DFT (PBEsol) gives a neutral Ag-on-Sc antisite in ScHfAg4 (space group P4/mmm) (24-atom cell, from the pure elements) a defect formation enthalpy ΔH_f of 1.74 eV.
EAM (force field) gives TaMo (space group P4mm) an atomic volume of 16.7 Å³ per atom.